Relaxed structures from a DFT study of an As vacancy near the interface of Al2O3 on Ga-terminated GaAs(001)

They can include metastable forms and reference structures, such as a clean host or a free molecule. Learned potentials proposed many of the starting structures, and made any amorphous part.

A periodic cell (Al56As47Ga56H2O95, charge +1), relaxed in r2SCAN:
256
Lattice="11.3358 0 0 0 11.3358 0 -0.0466 0.1965 31.2178" pbc="T T T"
Ga 8.669 8.691 0.171
Ga 2.574 8.82 0.238
Ga 8.153 2.737 0.264
O 1.722 4.082 0.268
Ga 5.792 5.507 0.322
Ga 0.122 11.245 0.314
Ga 5.258 0.472 0.504
Ga 2.856 2.901 0.996
As 9.809 4.281 1.39
As 1.264 7.151 1.481
As 7.065 7.256 1.5
As 4.089 10.056 1.724
As 9.899 10.05 1.755
As 1.322 1.327 1.919
As 6.955 1.467 1.892
As 4.365 4.449 1.956
Ga 8.456 5.719 2.927
Ga 11.211 2.959 2.996
Ga 2.694 5.844 3.042
Ga 5.613 8.609 3.004
Ga 11.309 8.529 3.064
Ga 8.438 0.034 3.198
Ga 5.695 2.987 3.34
Ga 2.756 11.344 3.311
As 9.865 7.101 4.439
As 9.834 1.549 4.514
As 1.326 4.343 4.453
As 4.168 7.231 4.469
As 6.997 9.951 4.541
As 4.183 1.522 4.6
As 7.133 4.428 4.616
As 1.314 9.92 4.634
Ga 11.213 0.094 5.946
Ga 2.727 2.95 5.94
Ga 11.275 5.734 5.909
Ga 5.589 5.834 5.921
Ga 8.467 8.505 5.882
Ga 5.601 0.098 5.954
Ga 8.469 2.905 6.007
Ga 2.819 8.573 6.004
As 4.195 4.371 7.322
As 1.327 1.489 7.355
As 7.027 1.452 7.401
As 9.877 4.332 7.383
As 1.36 7.154 7.358
As 7.028 7.22 7.386
As 4.244 10.019 7.406
As 9.785 9.971 7.351
Ga 5.617 2.943 8.726
Ga 8.41 5.73 8.749
Ga 11.289 8.621 8.733
Ga 2.756 0.063 8.754
Ga 11.203 2.838 8.784
Ga 2.848 5.819 8.762
Ga 8.098 11.052 8.849
Ga 5.947 8.928 8.852
As 9.71 1.322 10.134
As 4.169 1.53 10.131
As 1.37 4.327 10.098
As 9.87 7.158 10.124
As 4.323 7.331 10.128
As 7.016 4.326 10.2
As 1.359 9.999 10.213
Ga -0.006 5.738 11.534
Ga 5.591 5.807 11.549
Ga 11.266 0.112 11.59
Ga 8.432 2.838 11.561
Ga 2.727 2.943 11.564
Ga 2.797 8.562 11.611
Ga 5.448 0.273 11.74
Ga 8.642 8.397 11.779
As 9.904 4.293 12.881
As 4.152 4.364 12.917
As 1.363 1.533 13.017
As 1.349 7.123 13.018
As 6.951 7.245 13.033
As 4.248 9.992 13.031
As 7.037 1.469 13.093
As 9.901 10.005 13.056
Ga 8.513 5.744 14.215
Ga 2.875 0.181 14.415
Ga 5.479 2.968 14.383
Ga 11.282 2.984 14.425
Ga 2.785 5.7 14.433
Ga 0.001 8.569 14.494
Ga 8.426 11.296 14.52
Ga 5.557 8.62 14.63
As 7.001 4.449 15.548
As 9.876 1.491 15.784
As 9.841 7.035 15.804
As 1.596 9.971 15.763
As 1.363 4.316 15.941
As 3.999 7.19 15.887
As 4.122 1.653 15.963
As 7.089 9.953 16.108
Ga 8.232 2.903 16.876
Ga 0.23 0.194 16.964
Ga 5.621 5.818 17.03
Ga 5.812 0.414 17.223
Ga 0.174 5.98 17.317
Ga 8.217 7.999 17.348
Ga 2.376 2.728 17.604
Ga 2.644 8.595 17.705
O 6.998 1.794 17.86
O 6.667 7.149 17.938
O 0.903 7.689 17.887
H 5.043 4.731 17.996
O 1.294 1.237 18.173
O 8.711 3.711 18.433
O 11.175 10.406 18.409
O 4.321 8.405 18.622
O 4.78 11.258 18.68
Al 11.103 8.702 18.811
O 11.259 5.09 18.912
O 9.43 7.995 18.853
O 2.837 3.89 18.987
O 2.327 9.982 19.206
Al 7.541 2.434 19.489
Al 5.816 7.618 19.535
Al 1.119 11.292 19.555
Al 10.031 3.878 19.667
Al 4.04 9.757 19.785
Al 5.203 0.802 20.112
O 6.388 3.782 20.064
Al 4.385 4.051 20.086
Al 1.383 4.76 20.127
O 4.907 6.054 20.195
O 6.918 0.766 20.299
O 9.136 2.307 20.284
O 0.346 3.172 20.333
O 1.878 6.61 20.275
O 7.336 6.908 20.392
O 6.075 9.317 20.403
Al 8.877 7.685 20.583
O -0.019 8.604 20.584
O 4.349 2.243 20.701
O 9.049 4.913 20.85
Al 7.237 5.195 20.803
O 10.895 11.283 20.757
O 1.857 0.886 20.992
Al 3.463 6.698 21.036
O 3.85 8.446 21.147
O 8.736 9.368 21.1
Al 7.33 10.505 21.191
O 4.28 11.022 21.178
Al 9.737 1.131 21.343
O 3.071 4.658 21.267
Al 0.571 7.078 21.411
O 0.31 5.293 21.647
Al 10.401 9.808 21.59
Al 0.898 2.213 21.66
Al 3.382 1.193 21.832
O 9.887 7.134 22.045
O 8.565 0.246 22.214
Al 5.016 9.277 22.257
Al 9.992 5.258 22.393
O 6.756 5.204 22.516
O 10.767 1.851 22.608
O 2.171 2.734 22.81
O 6.467 10.33 22.828
O 3.542 6.556 22.906
Al 2.976 4.482 23.028
O 1.048 7.682 23.02
O 6.038 7.871 23.026
O 6.67 2.104 23.258
O 9.018 3.85 23.304
Al 5.388 6.185 23.323
O 10.753 9.694 23.32
O 3.987 0.842 23.463
Al 7.227 3.791 23.504
O 4.626 4.372 23.61
O 3.718 9.401 23.602
Al 7.659 0.344 23.751
Al 10.645 7.616 23.833
Al 2.642 7.915 23.802
Al 9.841 2.454 23.999
O 10.634 5.819 24.025
Al 7.14 8.851 24.087
O 1.488 0.688 24.28
Al 5.336 1.612 24.279
Al 0.376 10.667 24.477
Al 3.076 10.89 24.466
Al 1.539 2.568 24.616
O 2.028 4.437 24.556
O 8.247 10.184 24.557
O 8.77 7.804 24.682
O 8.76 1.391 24.836
O 11.158 3.082 24.957
O 1.758 9.686 25.023
O 5.291 6.283 25.076
O 6.423 0.491 25.213
O 6.811 4.209 25.152
Al 4.999 4.451 25.403
Al 10.865 4.801 25.403
O 4.676 2.644 25.517
O 2.321 7.178 25.474
Al 9.474 9.382 25.511
O 11.014 8.169 25.575
O 6.109 8.952 25.619
O 10.602 10.776 25.829
O 3.984 11.39 25.946
Al 2.242 5.455 26.019
Al 1.329 8.458 26.24
O 9.385 5.126 26.333
Al 5.846 7.331 26.342
Al 7.791 1.149 26.422
O 2.027 2.303 26.379
Al 5.646 10.519 26.378
Al 8.957 7.091 26.507
Al 3.704 1.728 26.611
Al 7.598 4.565 26.708
O 3.751 4.859 26.65
O 0.623 5.229 26.741
O 7.332 6.499 26.816
O 7.924 2.78 27.041
O 8.865 8.905 27.102
O 4.606 7.226 27.587
Al 10.539 11.087 27.559
O 6.678 11.49 27.62
O 9.074 0.683 27.809
Al 0.863 2.297 27.779
O 6.051 4.521 27.803
O 2.086 9.009 27.764
O 4.83 9.831 27.856
O 0.702 0.551 28.026
O 10.675 3.158 27.994
O 9.943 6.911 28
Al 10.401 5.168 28.105
O 4.35 1.675 28.227
Al 4.511 5.53 28.265
Al 9.014 2.65 28.434
Al 3.745 8.53 28.399
O 11.005 9.695 28.512
O 8.635 4.509 28.761
Al 9.654 8.542 28.768
Al 4.831 11.309 28.78
Al 1.423 10.349 28.921
O 1.856 2.832 29.133
O 3.05 5.362 29.143
Al 7.69 11.45 29.226
Al 6.957 4.859 29.292
O 3.023 11.285 29.303
Al 3.135 1.714 29.543
O 0.104 5.343 29.59
O 5.697 6.045 29.731
O 8.424 9.836 29.725
Al 1.716 4.568 29.807
O 8.282 1.843 29.885
O 3.521 8.473 30.081
O 6.006 11.447 30.1
H 10.76 0.947 30.402
O 9.786 7.718 30.477
O 1.169 10.135 30.709
O 6.897 4.221 30.928
O 3.933 1.969 31.071
Ga 10.858 6.254 31.144

A periodic cell (Al56As47Ga56H2O95, charge -2, net moment 1 μB), relaxed in r2SCAN:
256
Lattice="11.3358 0 0 0 11.3358 0 -0.0466 0.1965 31.2178" pbc="T T T"
O 1.729 4.099 0.246
Ga 8.643 8.708 0.172
Ga 8.149 2.752 0.287
Ga 5.779 5.51 0.347
Ga 2.554 8.832 0.252
Ga 0.112 11.268 0.332
Ga 5.248 0.48 0.511
Ga 2.845 2.916 1.002
As 9.795 4.306 1.404
As 1.236 7.165 1.49
As 7.042 7.28 1.497
As 4.078 10.067 1.723
As 9.866 10.073 1.747
As 1.318 1.345 1.929
As 6.943 1.468 1.894
As 4.35 4.45 1.976
Ga 11.197 2.97 3.026
Ga 8.434 5.758 2.951
Ga 5.587 8.618 3.037
Ga 2.674 5.854 3.068
Ga 11.261 8.546 3.078
Ga 8.423 0.049 3.231
Ga 2.756 0.02 3.33
Ga 5.677 2.974 3.368
As 9.816 1.573 4.531
As 1.303 4.36 4.469
As 9.814 7.146 4.48
As 4.136 7.24 4.484
As 4.186 1.505 4.642
As 7.108 4.455 4.593
As 1.274 9.936 4.604
As 6.979 9.962 4.563
Ga 5.57 5.829 5.946
Ga 11.239 5.76 5.937
Ga 5.606 0.072 6.046
Ga 11.209 0.103 5.971
Ga 2.715 2.951 5.967
Ga 8.445 2.967 6.009
Ga 2.743 8.588 5.999
Ga 8.409 8.55 5.992
As 4.167 4.372 7.335
As 1.311 1.509 7.368
As 7.021 1.549 7.392
As 9.853 4.37 7.407
As 1.314 7.166 7.379
As 6.946 7.213 7.438
As 4.132 10.002 7.399
As 9.784 10.037 7.406
Ga 2.782 0.147 8.83
Ga 5.515 2.899 8.811
Ga 11.259 2.93 8.81
Ga 2.744 5.745 8.783
Ga 8.381 5.753 8.821
Ga 11.261 8.633 8.809
Ga 8.397 0.157 8.91
Ga 5.497 8.627 8.927
As 9.889 1.524 10.243
As 1.377 4.307 10.171
As 7.009 4.285 10.225
As 4.107 7.134 10.233
As 9.806 7.211 10.199
As 1.393 9.99 10.24
As 4.34 1.339 10.253
Ga 6.926 10.069 10.261
Ga 2.835 2.81 11.506
Ga 11.311 0.08 11.645
Ga 5.602 5.752 11.6
Ga 11.298 5.758 11.561
Ga 8.357 2.789 11.712
Ga 8.437 8.619 11.717
Ga 2.853 8.629 11.764
As 4.514 10.117 12.824
As 6.894 1.224 12.919
As 4.177 4.267 12.932
As 9.907 4.282 12.912
As 1.436 1.489 13.04
As 1.35 7.112 13.046
As 6.983 7.197 13.068
As 9.919 9.981 13.099
Ga 5.591 2.816 14.292
Ga 8.518 5.714 14.253
Ga 3.032 11.397 14.309
Ga 11.307 2.938 14.408
Ga 2.778 5.617 14.391
Ga 8.41 11.37 14.445
Ga 0.024 8.569 14.513
Ga 5.525 8.648 14.511
As 7.015 4.363 15.55
As 9.917 1.452 15.792
As 9.845 7.037 15.817
As 4.089 7.074 15.803
As 1.679 9.95 15.754
As 4.149 1.612 15.933
As 1.365 4.285 15.942
As 7.106 9.939 16.056
Ga 0.289 0.165 16.949
Ga 8.254 2.837 16.877
Ga 5.694 5.759 17.033
Ga 5.809 0.359 17.185
Ga 0.161 5.953 17.295
Ga 8.232 8.044 17.328
Ga 2.754 8.367 17.454
Ga 2.414 2.698 17.56
O 6.994 1.752 17.893
O 6.685 7.152 17.941
O 0.966 7.636 17.876
H 5.072 4.741 18.075
O 1.299 1.25 18.191
O 11.156 10.419 18.407
O 8.704 3.673 18.452
O 4.28 8.374 18.631
O 4.772 11.173 18.662
O 9.495 8.009 18.841
Al 11.204 8.709 18.786
O 11.257 5.073 18.92
O 2.831 3.864 18.993
O 2.226 10.016 19.329
Al 7.548 2.426 19.487
Al 5.845 7.629 19.52
Al 1.094 11.332 19.562
Al 10.025 3.868 19.67
Al 3.898 9.727 19.748
Al 5.228 0.727 20.061
O 6.395 3.771 20.094
Al 4.401 4.005 20.054
Al 1.392 4.733 20.093
O 4.971 6.081 20.23
O 6.932 0.724 20.314
O 9.125 2.308 20.326
O 1.898 6.57 20.276
O 0.334 3.165 20.357
O 7.388 6.915 20.382
Al 8.929 7.696 20.543
O 6.109 9.276 20.458
O 4.375 2.183 20.649
O 0.003 8.581 20.583
Al 7.233 5.213 20.797
O 10.9 11.293 20.775
O 9.053 4.906 20.863
O 1.852 0.916 21.035
Al 3.49 6.682 21.014
O 8.769 9.369 21.109
O 3.818 8.437 21.151
Al 7.354 10.485 21.198
O 4.296 10.978 21.171
O 3.132 4.641 21.263
Al 9.742 1.13 21.364
Al 0.599 7.063 21.402
Al 10.439 9.795 21.57
Al 0.904 2.238 21.695
O 0.332 5.284 21.665
Al 3.42 1.142 21.777
O 9.906 7.136 22.046
O 8.57 0.249 22.237
Al 5.024 9.289 22.192
Al 10.004 5.268 22.386
O 6.763 5.222 22.524
O 10.768 1.85 22.638
O 2.136 2.802 22.849
O 6.476 10.333 22.841
O 3.542 6.548 22.903
Al 2.974 4.507 23.026
O 1.06 7.687 23.015
O 6.026 7.883 23.029
O 6.675 2.128 23.261
O 9.024 3.868 23.325
Al 5.39 6.196 23.312
O 10.76 9.703 23.316
O 3.984 0.868 23.44
Al 7.234 3.813 23.506
O 4.627 4.378 23.62
O 3.723 9.421 23.585
Al 7.652 0.359 23.752
Al 10.655 7.629 23.813
Al 2.661 7.927 23.774
Al 9.841 2.47 24.012
O 10.637 5.836 24.029
Al 7.119 8.884 24.073
O 1.49 0.716 24.285
Al 5.327 1.642 24.264
Al 3.075 10.91 24.443
Al 0.376 10.695 24.464
Al 1.537 2.607 24.618
O 2.029 4.482 24.575
O 8.235 10.205 24.577
O 8.767 7.822 24.679
O 8.755 1.408 24.845
O 11.154 3.103 24.977
O 1.756 9.716 25.012
O 5.289 6.299 25.071
O 6.408 0.516 25.206
O 6.811 4.226 25.158
Al 4.998 4.469 25.402
Al 10.87 4.825 25.406
O 4.671 2.659 25.519
O 2.334 7.209 25.469
Al 9.476 9.394 25.497
O 11.017 8.183 25.564
O 6.098 8.974 25.619
O 10.603 10.791 25.82
O 3.975 11.409 25.931
Al 2.244 5.49 26.03
Al 1.331 8.486 26.219
O 9.384 5.144 26.334
Al 5.842 7.35 26.333
Al 7.784 1.164 26.418
O 2.023 2.326 26.38
Al 5.636 10.543 26.371
Al 8.952 7.113 26.496
Al 3.694 1.74 26.604
Al 7.595 4.584 26.718
O 3.755 4.883 26.651
O 0.621 5.259 26.748
O 7.328 6.521 26.813
O 7.912 2.795 27.043
O 8.868 8.927 27.093
Al 10.529 11.1 27.55
O 4.608 7.252 27.587
O 6.675 11.505 27.61
O 2.074 9.033 27.75
O 9.07 0.702 27.799
Al 0.852 2.315 27.774
O 6.043 4.542 27.803
O 4.812 9.856 27.849
O 0.69 0.57 28.017
O 10.663 3.177 27.994
O 9.931 6.933 27.995
Al 10.389 5.193 28.105
O 4.338 1.69 28.222
Al 4.501 5.555 28.268
Al 9.003 2.664 28.435
Al 3.729 8.552 28.391
O 10.995 9.713 28.51
O 8.614 4.53 28.747
Al 9.639 8.564 28.77
Al 4.81 11.325 28.784
Al 1.408 10.364 28.926
O 1.851 2.858 29.117
O 3.009 5.413 29.101
Al 7.676 11.468 29.225
Al 6.938 4.868 29.301
O 3.003 11.309 29.293
Al 3.122 1.737 29.542
O 0.083 5.361 29.588
O 5.664 6.038 29.741
O 8.407 9.853 29.707
Al 1.7 4.598 29.794
O 8.268 1.858 29.879
O 3.487 8.505 30.067
O 5.993 11.461 30.09
H 10.768 0.965 30.399
O 9.763 7.738 30.469
O 1.156 10.155 30.708
O 6.887 4.227 30.929
O 3.928 1.986 31.061
Ga 10.84 6.271 31.158

A periodic cell (Al56As47Ga56H2O95, charge +3), relaxed in HSE06:
256
Lattice="11.3358 0 0 0 11.3358 0 -0.0466 0.1965 31.2178" pbc="T T T"
Ga 8.66 8.702 0.124
Ga 8.155 2.749 0.217
Ga 2.568 8.822 0.197
O 1.707 4.079 0.262
Ga 5.791 5.505 0.282
Ga 0.133 11.252 0.284
Ga 5.261 0.471 0.457
Ga 2.858 2.897 0.954
As 9.812 4.294 1.356
As 1.25 7.151 1.449
As 7.063 7.267 1.459
As 4.094 10.055 1.684
As 9.893 10.055 1.717
As 1.332 1.329 1.905
As 6.959 1.47 1.851
As 4.367 4.447 1.926
Ga 11.224 2.981 2.937
Ga 8.46 5.747 2.858
Ga 5.596 8.592 2.943
Ga 2.679 5.835 2.982
Ga 11.284 8.527 3.006
Ga 8.455 0.058 3.14
Ga 5.695 2.969 3.286
Ga 2.787 11.347 3.265
As 1.327 4.348 4.428
As 9.846 7.116 4.422
As 4.156 7.219 4.429
As 9.851 1.568 4.475
As 7.135 4.439 4.528
As 1.313 9.919 4.55
As 6.996 9.957 4.468
As 4.203 1.511 4.592
Ga 5.57 5.778 5.827
Ga 8.425 8.543 5.819
Ga 5.645 0.06 5.898
Ga 11.277 0.118 5.851
Ga 2.732 2.946 5.898
Ga 8.491 2.979 5.912
Ga 11.269 5.747 5.864
Ga 2.76 8.556 5.917
As 1.341 1.498 7.337
As 7.009 1.542 7.318
As 4.19 4.359 7.3
As 1.346 7.149 7.339
As 7.045 7.143 7.317
As 4.17 10.043 7.334
As 9.87 9.951 7.275
As 9.885 4.353 7.363
Ga 8.754 0.367 8.454
Ga 5.301 8.289 8.485
Ga 5.607 2.974 8.746
Ga 2.763 5.732 8.729
Ga 2.732 0.076 8.774
Ga 11.282 2.923 8.753
Ga 8.424 5.711 8.769
Ga 11.315 8.611 8.754
As 4.175 1.53 10.134
As 1.367 4.327 10.146
As 9.865 7.168 10.131
As 9.877 1.494 10.247
As 7.018 4.329 10.21
As 4.142 7.151 10.244
As 1.361 10 10.223
Ga 2.738 2.933 11.589
Ga 8.405 2.896 11.632
Ga -0.015 5.753 11.559
Ga 5.619 5.754 11.62
Ga -0.005 0.09 11.661
Ga 2.732 8.585 11.686
Ga 5.343 0.384 11.897
Ga 8.74 8.303 11.927
As 9.911 4.312 12.925
As 4.152 4.343 12.961
As 1.387 1.537 13.066
As 7.05 1.486 13.148
As 1.328 7.117 13.07
As 6.938 7.247 13.072
As 4.243 9.976 13.068
As 9.923 10.015 13.108
Ga 8.511 5.746 14.272
Ga 2.882 0.173 14.481
Ga 5.479 2.978 14.46
Ga 11.291 2.994 14.471
Ga 2.793 5.697 14.479
Ga 0.007 8.574 14.572
Ga 8.431 11.291 14.578
Ga 5.551 8.623 14.702
As 7.002 4.461 15.6
As 9.885 1.496 15.809
As 9.836 7.044 15.845
As 1.604 9.966 15.817
As 3.981 7.205 15.923
As 4.126 1.649 16.008
As 1.371 4.32 15.977
As 7.091 9.953 16.144
Ga 8.242 2.905 16.917
Ga 0.232 0.198 17.005
Ga 5.604 5.837 17.075
Ga 5.828 0.424 17.275
Ga 0.177 5.989 17.36
Ga 8.203 7.993 17.399
Ga 2.37 2.724 17.66
Ga 2.613 8.621 17.801
O 7.019 1.791 17.879
O 0.884 7.707 17.91
H 5.017 4.72 17.994
O 6.642 7.169 17.963
O 1.298 1.232 18.197
O 11.176 10.407 18.434
O 8.722 3.715 18.457
O 4.308 8.418 18.63
O 4.784 11.276 18.709
Al 11.08 8.71 18.845
O 11.262 5.084 18.929
O 9.415 7.998 18.875
O 2.846 3.893 19.006
O 2.334 9.988 19.24
Al 7.54 2.435 19.521
Al 5.793 7.623 19.579
Al 1.115 11.287 19.597
Al 10.031 3.881 19.7
Al 4.068 9.767 19.815
O 6.382 3.782 20.07
Al 4.378 4.054 20.12
Al 5.199 0.813 20.152
Al 1.374 4.768 20.165
O 4.89 6.04 20.202
O 6.915 0.774 20.313
O 9.139 2.307 20.3
O 1.872 6.617 20.296
O 0.347 3.178 20.351
O 7.32 6.907 20.406
O 6.073 9.333 20.394
Al 8.86 7.682 20.613
O -0.031 8.606 20.604
O 4.342 2.25 20.728
Al 7.228 5.193 20.817
O 10.893 11.276 20.778
O 9.039 4.921 20.862
O 1.851 0.891 21.006
Al 3.457 6.689 21.061
O 3.889 8.429 21.148
O 8.725 9.367 21.107
Al 7.323 10.506 21.203
O 4.272 11.029 21.196
O 3.053 4.662 21.287
Al 9.734 1.127 21.356
Al 0.56 7.081 21.43
Al 10.382 9.805 21.614
Al 0.891 2.213 21.677
O 0.29 5.301 21.651
Al 3.369 1.201 21.855
O 9.879 7.139 22.057
O 8.563 0.236 22.219
Al 5.019 9.263 22.29
Al 9.979 5.265 22.406
O 6.744 5.197 22.523
O 10.76 1.852 22.616
O 2.171 2.725 22.819
O 6.466 10.322 22.833
O 3.542 6.561 22.92
Al 2.974 4.474 23.047
O 1.045 7.684 23.029
O 6.044 7.865 23.042
O 6.669 2.101 23.263
O 9.014 3.854 23.311
Al 5.385 6.18 23.341
O 10.742 9.683 23.338
O 3.984 0.841 23.474
Al 7.222 3.787 23.509
O 4.622 4.379 23.622
O 3.713 9.396 23.606
Al 7.659 0.34 23.757
Al 10.647 7.619 23.844
Al 2.636 7.916 23.815
Al 9.833 2.457 24.004
O 10.631 5.823 24.029
Al 7.148 8.842 24.102
O 1.487 0.675 24.278
Al 5.337 1.609 24.283
Al 0.378 10.656 24.484
Al 3.075 10.888 24.468
Al 1.532 2.555 24.619
O 2.016 4.428 24.559
O 8.244 10.181 24.563
O 8.775 7.805 24.687
O 8.756 1.39 24.836
O 11.154 3.077 24.956
O 1.762 9.678 25.022
O 5.296 6.278 25.09
O 6.424 0.488 25.213
O 6.808 4.205 25.152
Al 5 4.45 25.414
Al 10.872 4.796 25.396
O 4.675 2.644 25.514
O 2.314 7.174 25.479
Al 9.479 9.381 25.506
O 11.016 8.169 25.58
O 6.117 8.944 25.625
O 10.603 10.775 25.83
O 3.99 11.386 25.943
Al 2.238 5.451 26.011
Al 1.329 8.456 26.24
O 9.394 5.123 26.33
Al 7.785 1.154 26.413
O 2.025 2.29 26.377
Al 5.854 7.326 26.351
Al 5.649 10.512 26.365
Al 8.966 7.09 26.5
Al 3.703 1.723 26.597
Al 7.603 4.568 26.695
O 3.743 4.86 26.652
O 0.623 5.222 26.737
O 7.344 6.496 26.819
O 7.925 2.782 27.036
O 8.875 8.901 27.098
O 4.604 7.224 27.587
Al 10.532 11.084 27.555
O 6.666 11.497 27.613
O 9.063 0.676 27.804
Al 0.862 2.292 27.773
O 6.052 4.525 27.789
O 2.089 9.01 27.76
O 4.839 9.828 27.847
O 0.692 0.55 28.027
O 10.679 3.157 27.989
O 9.953 6.906 27.992
Al 10.414 5.164 28.078
O 4.352 1.678 28.212
Al 4.512 5.527 28.253
Al 9.018 2.66 28.417
Al 3.751 8.537 28.388
O 11.01 9.697 28.51
Al 9.667 8.538 28.741
Al 4.851 11.319 28.743
O 8.642 4.508 28.755
Al 1.429 10.356 28.894
O 1.854 2.82 29.131
O 3.091 5.32 29.179
Al 7.7 11.456 29.194
Al 6.966 4.874 29.262
O 3.035 11.28 29.282
Al 3.139 1.704 29.515
O 0.118 5.343 29.569
O 5.72 6.062 29.71
O 8.423 9.845 29.708
Al 1.723 4.555 29.796
O 8.299 1.849 29.873
O 3.525 8.454 30.069
O 6.014 11.453 30.077
H 10.755 0.984 30.404
O 9.784 7.723 30.462
O 1.178 10.15 30.69
O 6.904 4.236 30.905
O 3.925 1.958 31.054
Ga 10.856 6.26 31.092
